r²SCAN gives a normal Zn-O bond near the amorphous SiO2/amorphous InGaZnO4 interface (model 2) (0.1 Å into the amorphous SiO2 from interface 1, total charge 0, reaction: Zn-O + HF → Zn-F + H-O) (remark: one path at one site in one model; may include a change elsewhere in the stack; only H's modes are counted, with one too many at the saddle; not checked against measurements) a ZPE correction to the forward barrier (H) of -0.020 eV, a ΔZPE of the forward barrier for D of -0.014 eV, a zero-point contribution to the barrier of the back reaction with hydrogen of -0.035 eV, a zero-point contribution to the barrier of the back reaction with deuterium of -0.025 eV, a ZPE correction to the reaction energy (H) of 0.015 eV and a zero-point energy correction to the reaction energy, with deuterium of 0.011 eV.